Computed values

Compound  Space group  Case  Functional  Remark  Result
CH₂C(O)CHC(O)O adsorbed on the Cu(111) surface  -  -  RPBE//rev-vdW-DF2  the same calculation in rev-vdW-DF2 missed its lab check  formation energy w.r.t. CH₄(g) + H₂O(g) + H₂(g) 8.41 eV
one Sb atom on free-standing monolayer 1H-TaS2 with one S vacancy in the upper face  -  where it lands from below  rev-vdW-DF2  the same calculation in r2SCAN+rVV10 missed its lab check  out-of-plane position relative to the sheet center plane -3.06 Å
Ge  Fd3̄m  glide on (111) with slip vector 1/2[11̄0], in the shuffle set, with 2×10²⁰ free holes per cm³  DFT (r2SCAN)  not checked against measurements  γ_usf, relaxed parallel as well as perpendicular to the slip plane 1441 mJ/m²; fractional slip displacement at the energy maximum, with lateral as well as normal relaxation 0.5
HF + Ga(OH)₂(OGa(OH)₂(H₂O))(H₂O) → GaF(OH)₂(H₂O) + Ga(OH)₃(H₂O) in aqueous solution  -  undissociated molecules at 1 mol/L in pure water, no explicit solvent  ωB97M-V/SMD//B3LYP-D4  checked against only a few measurements; the continuum hydrates HF too weakly  ΔG of reaction (25 °C) -4.4 kJ mol⁻¹; reaction electronic energy 10.5 kJ mol⁻¹
hydroxylated monoclinic HfO2(-111), with 2.3 terminal OH and 2.3 bridging OH per nm²  -  reaction O-H* + SiMe2(NMe2)2 → O-SiMe2(NMe2)* + HNMe2 (first ligand exchange), 1.31 nm² cell  ωB97M-V//r2SCAN+rVV10  not checked against measurements; other bonds change too  E_rxn (separated products vs. separated reactants) -1.25 eV; energy of the adsorbed products relative to the separated reactants, before desorption -1.69 eV; product desorption energy 0.44 eV
non-crystalline InGaZnO₄  -  H atom (of a hydroxyl; nearest O at 0.979 and 2.07 Å; its O has Ga at 1.92 Å (which has 5 O), Ga at 2.06 Å (5 O)) at interstitial H (charge -1; as a hydroxyl; nearest metals Ga at 2.4 Å, Ga at 2.6 Å, Zn at 2.9 Å, In at 2.9 Å and Zn at 3.0 Å)  DFT (r2SCAN)  such values missed their lab check, which had only other elements; a learned potential made the glass; it may ionize in a larger cell; metals trap two of the electrons, and in HSE06 such forms are almost never as stable as charge +1; includes a lasting rearrangement of the glass  nuclear quadrupole coupling constant C_Q of ²H 0.253 MHz; quadrupole asymmetry parameter η 0.09
gaseous Ta(NH2)  -  name: amidotantalum  ωB97M-V//ωB97X-D3(BJ)  not checked against measurements; a ground state's spin is unsure  adiabatic ionization energy 7.00 eV
amorphous In-Ga-Zn oxide (In:Ga:Zn = 4:2:3)  -  O atom (bonded to 2 In and 2 Zn; 3.72 Å from the defect) at interstitial H (charge -1; as a hydroxyl; nearest metals Zn at 2.6 Å, In at 2.6 Å, In at 2.7 Å, Ga at 2.8 Å and Ga at 3.1 Å)  DFT (r2SCAN)  such values missed their lab check; a learned potential made the glass; it may ionize in a larger cell; metals trap two of the electrons, and in HSE06 such forms are almost never as stable as charge +1; the sign means little, as η is near 1  electric quadrupole coupling constant C_Q of the O-17 nucleus 2.53 MHz; quadrupole asymmetry parameter η 0.91
shorted metal-ferroelectric-metal structure of Pca2_1 Hf₀.₅Zr₀.₅O₂(001) with Ti-terminated TiN(111) as top and bottom electrodes  -  8 cation planes thick, ordered alloy, rock-salt TiN strained to fit the film, abrupt single-domain model, polarization counted from cubic fluorite, with 1/6 O added for each outermost cation at its top interface, polarized toward the top interface  RPBE on r2SCAN+rVV10 geometries  not checked against measurements; sensitive to spin  out-of-plane internal field E_int in the film (positive if parallel to the polarization) 0.0 MV/cm
Ti vacancy on Si-terminated C49 TiSi2(021)  -  ideal cut  DFT (r2SCAN)  not checked against measurements; its lowest form is Si vacancy plus Ti vacancy plus Si adatom; another, rearranged cut of this plane is lower; this ideal face wouldn't be stable in equilibrium  effective formation energy at 300 °C relative to the stoichiometric bulk crystal 0.62 eV
gaseous SiH2(OEt)2  -  name: diethoxysilane  ωB97X-D3(BJ)  -  Si–H interatomic distance (central atom to ligand) 1.483 Å; Si–O interatomic distance (central atom to ligand) 1.641 Å; angle between two Si–H bonds 114 degrees; θ_min(H–Si–O) 105 degrees; θ_max(H–Si–O) 110 degrees; angle between two Si–O bonds 113 degrees
shandite Ni₃Pb₂S₂  -  r2SCAN structure  LAK + Boltzmann transport with a constant mean free path  not checked against measurements  transverse Lorentz-force magnetoresistance Δρ/ρ (mean over three axes, B × MFP = 100 T nm) 2.9 %; transverse Lorentz-force magnetoresistance Δρ/ρ (mean over three axes, B × MFP = 1000 T nm) 100 %; orbital Δρ/ρ (B ∥ I, three-axis average, Bℓ = 100 T nm) 1.2 %; orbital Δρ/ρ (B ∥ I, three-axis average, Bℓ = 1000 T nm) 20 %